DFT results

When BaMgIn$_{3}$ (#107) is calculated with r2SCAN, the unscreened plasma energy of free electrons is 4.13 eV, the least unscreened plasma energy over polarisations is 2.71 eV, the lowest plasmon is 10.44 eV, the plasmonic quality −ε1/ε2 at 633 nm is 0.16, the sunlight absorbed by an opaque piece is 38 % and the daylight through a 10 nm film is 19 %. We ran r2SCAN on Ca$_{4}$Ag$_{3}$Sn (#166) and found that its unscreened plasma energy of free electrons is 4.20 eV, its least unscreened plasma energy over polarisations is 4.14 eV, its lowest plasmon is 10.64 eV, its plasmonic quality −ε1/ε2 at 633 nm is 1.1, its sunlight absorbed by an opaque piece is 37 % and its daylight through a 10 nm film is 51 %. We ran r2SCAN on Ti2GeSi (Amm2) and found that its unscreened plasma energy of free electrons is 2.65 eV, its least unscreened plasma energy over polarisations is 2.52 eV, its lowest plasmon is 19.03 eV, its sunlight absorbed by an opaque piece is 46 %, its daylight through a 10 nm film is 26 % and its width of hyperbolic range is 0.00 eV. We ran r2SCAN+rVV10 on Th$_{2}$GeSe (#166) and found that its unscreened plasma energy of free electrons is 4.70 eV, its least unscreened plasma energy over polarisations is 4.51 eV, its lowest plasmon is 13.71 eV, its sunlight absorbed by an opaque piece is 52 %, its daylight through a 10 nm film is 46 % and its width of hyperbolic range is 0.00 eV. When CaAuInAl (#36) is calculated with r2SCAN, the unscreened plasma energy of free electrons is 4.51 eV, the least unscreened plasma energy over polarisations is 4.01 eV, the lowest plasmon is 12.20 eV, the plasmonic quality −ε1/ε2 at 633 nm is 0.04, the sunlight absorbed by an opaque piece is 41 % and the daylight through a 10 nm film is 21 %. We ran r2SCAN on Zr4InBiN2 (P-6m2) and found that its unscreened plasma energy of free electrons is 4.39 eV, its least unscreened plasma energy over polarisations is 2.25 eV, its lowest plasmon is 14.25 eV, its plasmonic quality −ε1/ε2 at 633 nm is 0.08, its sunlight absorbed by an opaque piece is 40 % and its daylight through a 10 nm film is 23 %. We ran r2SCAN on SrMgAgAu (#160) and found that its unscreened plasma energy of free electrons is 5.65 eV, its least unscreened plasma energy over polarisations is 4.00 eV, its lowest plasmon is 8.02 eV, its plasmonic quality −ε1/ε2 at 633 nm is 1.2, its sunlight absorbed by an opaque piece is 28 % and its daylight through a 10 nm film is 46 %. We ran r2SCAN on TiP-type HfP (P63/mmc) and found that its unscreened plasma energy of free electrons is 3.37 eV, its least unscreened plasma energy over polarisations is 2.57 eV, its lowest plasmon is 19.93 eV, its plasmonic quality −ε1/ε2 at 633 nm is 0.09, its sunlight absorbed by an opaque piece is 44 % and its daylight through a 10 nm film is 26 %. We ran r2SCAN on Y$_{5}$MgAl$_{3}$ (#193) and found that its unscreened plasma energy of free electrons is 2.13 eV, its least unscreened plasma energy over polarisations is 1.81 eV, its lowest plasmon is 12.94 eV, its plasmonic quality −ε1/ε2 at 633 nm is 0.11, its sunlight absorbed by an opaque piece is 45 % and its daylight through a 10 nm film is 34 %. When Ca$_{2}$PtAs$_{2}$ (#12) is calculated with r2SCAN, the unscreened plasma energy of free electrons is 2.28 eV, the least unscreened plasma energy over polarisations is 1.68 eV, the lowest plasmon is 14.83 eV, the sunlight absorbed by an opaque piece is 60 %, the daylight through a 10 nm film is 36 % and the width of hyperbolic range is 0.00 eV. We ran r2SCAN on Sc4Ru3Ga (R-3m) and found that its unscreened plasma energy of free electrons is 3.88 eV, its least unscreened plasma energy over polarisations is 3.80 eV, its lowest plasmon is 13.16 eV, its plasmonic quality −ε1/ε2 at 633 nm is 0.11, its sunlight absorbed by an opaque piece is 43 % and its daylight through a 10 nm film is 34 %. We ran r2SCAN on ScNb$_{4}$S$_{8}$ (#194) and found that its unscreened plasma energy of free electrons is 1.96 eV, its least unscreened plasma energy over polarisations is 0.83 eV, its lowest plasmon is 20.87 eV, its sunlight absorbed by an opaque piece is 67 %, its daylight through a 10 nm film is 42 % and its width of hyperbolic range is 0.27 eV. When ScPd$_{4}$CuGa$_{2}$ (#123) is calculated with r2SCAN, the unscreened plasma energy of free electrons is 5.37 eV, the least unscreened plasma energy over polarisations is 4.23 eV, the lowest plasmon is 12.85 eV, the sunlight absorbed by an opaque piece is 41 %, the daylight through a 10 nm film is 28 % and the width of hyperbolic range is 0.00 eV. We ran r2SCAN on Y$_{4}$Rh$_{3}$In (#123) and found that its unscreened plasma energy of free electrons is 5.16 eV, its least unscreened plasma energy over polarisations is 5.05 eV, its lowest plasmon is 11.35 eV, its plasmonic quality −ε1/ε2 at 633 nm is 0.18, its sunlight absorbed by an opaque piece is 42 % and its daylight through a 10 nm film is 44 %. We ran r2SCAN on BaPd$_{2}$InGa (#129) and found that its unscreened plasma energy of free electrons is 4.79 eV, its least unscreened plasma energy over polarisations is 3.76 eV, its lowest plasmon is 10.80 eV, its plasmonic quality −ε1/ε2 at 633 nm is 0.96, its sunlight absorbed by an opaque piece is 33 % and its daylight through a 10 nm film is 39 %. When PdPtSn$_{2}$ (#11) is calculated with r2SCAN, the unscreened plasma energy of free electrons is 6.26 eV, the least unscreened plasma energy over polarisations is 5.63 eV, the lowest plasmon is 12.75 eV, the plasmonic quality −ε1/ε2 at 633 nm is 0.62, the sunlight absorbed by an opaque piece is 30 % and the daylight through a 10 nm film is 27 %. When ScCoCuGa (#216) is calculated with r2SCAN, the unscreened plasma energy of free electrons is 3.85 eV, the lowest plasmon is 14.69 eV, the sunlight absorbed by an opaque piece is 45 %, the daylight through a 10 nm film is 33 % and the mean interband ε2 from 800 to 2500 nm is 37. We ran r2SCAN on YRh2B2 (I4/mmm) and found that its unscreened plasma energy of free electrons is 5.04 eV, its least unscreened plasma energy over polarisations is 4.51 eV, its lowest plasmon is 14.46 eV, its sunlight absorbed by an opaque piece is 47 %, its daylight through a 10 nm film is 31 % and its width of hyperbolic range is 0.00 eV. We ran r2SCAN on Sc$_{2}$PdGa$_{3}$ (#69) and found that its unscreened plasma energy of free electrons is 4.17 eV, its least unscreened plasma energy over polarisations is 3.24 eV, its lowest plasmon is 13.72 eV, its plasmonic quality −ε1/ε2 at 633 nm is 0.11, its sunlight absorbed by an opaque piece is 44 % and its daylight through a 10 nm film is 30 %. When Hf$_{2}$IrGe$_{2}$ (#12) is calculated with r2SCAN, the unscreened plasma energy of free electrons is 3.32 eV, the least unscreened plasma energy over polarisations is 2.43 eV, the lowest plasmon is 19.52 eV, the sunlight absorbed by an opaque piece is 48 %, the daylight through a 10 nm film is 22 % and the width of hyperbolic range is 0.00 eV. We ran r2SCAN on ScSn (#62) and found that its unscreened plasma energy of free electrons is 3.36 eV, its least unscreened plasma energy over polarisations is 1.92 eV, its lowest plasmon is 14.26 eV, its sunlight absorbed by an opaque piece is 50 %, its daylight through a 10 nm film is 28 % and its width of hyperbolic range is 0.09 eV. We ran r2SCAN on YAg$_{4}$Al$_{8}$ (#139) and found that its unscreened plasma energy of free electrons is 4.56 eV, its least unscreened plasma energy over polarisations is 4.44 eV, its lowest plasmon is 14.18 eV, its plasmonic quality −ε1/ε2 at 633 nm is 0.12, its sunlight absorbed by an opaque piece is 32 % and its daylight through a 10 nm film is 12 %. When BaMg$_{2}$ZnGe (#107) is calculated with r2SCAN, the unscreened plasma energy of free electrons is 3.78 eV, the least unscreened plasma energy over polarisations is 3.42 eV, the lowest plasmon is 11.05 eV, the plasmonic quality −ε1/ε2 at 633 nm is 0.16, the sunlight absorbed by an opaque piece is 47 % and the daylight through a 10 nm film is 27 %. We ran r2SCAN on La$_{2}$Pd$_{2}$In (#71) and found that its unscreened plasma energy of free electrons is 3.71 eV, its least unscreened plasma energy over polarisations is 3.55 eV, its lowest plasmon is 10.76 eV, its plasmonic quality −ε1/ε2 at 633 nm is 0.23, its sunlight absorbed by an opaque piece is 44 % and its daylight through a 10 nm film is 33 %.